DFT results

orthorhombic GaSiHS [Pnma] | a search for surface states (r2SCAN) | calculated part of the gap that surface states fill: 1.03 eV | calculated reach of filled surface states into the gap: 0.82 eV | calculated reach of empty surface states into the gap: 0.21 eV
monoclinic AgUVO6 [P21/c] | hybrid DFT (HSE06) | calculated band gap: 3.04 eV
trigonal Zr3C2As2 [P-3m1] | DFT (r2SCAN) | bulk modulus: 159 GPa
GeS2 [I213], (111) surface | r2SCAN+rVV10 | surface energy: 0.35 J/m2
MgNiSiO4 [P4122] | r2SCAN+U | bulk modulus: 207 GPa
B3AsO6 [P212121] | r2SCAN+rVV10 | shear modulus: 10 GPa | Young's modulus: 23 GPa
tetragonal Zn3O2F2 [I41md], spin polarisation off | hybrid DFT (HSE06) | calculated least direct gap: 3.27 eV | density: 5.28 g/cm³
monoclinic Y2CoHfO6 [P21/c], neutral O monovacancy, O-rich limit | r2SCAN+U+rVV10 | formation energy: 6.66 eV
triclinic Cu5CdSi8O20(OH)4 [P1] | r2SCAN+U+rVV10 (remark: the magnetic order is undecided) | magnetic moment: 0.02 μB/atom
Sb2O(SO4)(TeO3) [P-1] | DFT (r2SCAN) | shear modulus: 19 GPa | Young's modulus: 48 GPa
monoclinic Hf5Ta3W4C12 [C2/m] | DFT (r2SCAN) | bulk modulus: 319 GPa
tetragonal Pb15TcO16 [I4mm] | DFT (r2SCAN) | volume: 21.1 Å³/atom
trigonal SrHfTeO6 [P312] | DFT (r2SCAN) | magnetic moment: 0.00 μB/atom
trigonal TlBa2RhNb2O9 [P-3m1] | hybrid DFT (HSE06) | calculated least direct gap: 2.89 eV
(010) orthorhombic Ti2GaGe2Sb surface [Cmcm] | DFT (r2SCAN) | work function: 4.58 eV
(101) tetragonal BeZnGe2As4 surface [P-42c] | DFT (r2SCAN) | surface energy: 0.91 J/m2